| formula | space group | case | expt. | theory | remark | result |
|---|---|---|---|---|---|---|
| YAg3PdO4 | P3 | - | - | r2SCAN | - | total magnetic moment per atom 0.00 μB/atom |
| ZnIn2GeN4 | No. 33 | - | - | r2SCAN | - | ΔEf -0.18 eV per atom |
| SiSe3 | No. 9 | - | - | r2SCAN+rVV10 | - | theoretical density 4.16 g/cm3; energy relative to the most stable decomposition products 61 meV/atom; energy of cohesion 3.55 eV per atom |
| MgIn2Ga | No. 140 | - | - | r2SCAN | - | ΔEf -0.06 eV per atom |
| MgSn2Sb2 | No. 164 | no spin | - | r2SCAN+rVV10 | - | calculated energy band gap 0.00 eV |
| ordered Sr3Zr0.5Ti1.5TcO9 | No. 12 | - | - | r2SCAN+U | - | calculated energy band gap 1.32 eV |
| V3O5 | P2/c | - | formation enthalpy = -2.5043 eV/atom (298 K) | r2SCAN+U | - | ΔEf -2.52 eV per atom |
| AuTiO3 | No. 65 | - | - | HSE06 | - | total magnetic moment per atom 0.00 μB/atom |
| Ru2OBr2Cl4 | C2/m | - | - | r2SCAN+rVV10 | - | total magnetic moment per atom 0.00 μB/atom |
| MgV3Si2O8 | No. 166 | - | - | r2SCAN+U | - | total magnetic moment per atom 0.00 μB/atom |
| EuPtTiTe5 | No. 36 | - | - | r2SCAN | the magnetic order is undecided | total magnetic moment per atom 0.88 μB/atom |
| MgIrAs2Se6 | No. 162 | - | - | r2SCAN+rVV10 | - | theoretical density 6.09 g/cm3; energy relative to the most stable decomposition products 166 meV/atom; energy of cohesion 3.53 eV per atom; DOS(EF) 0.67 per eV per atom |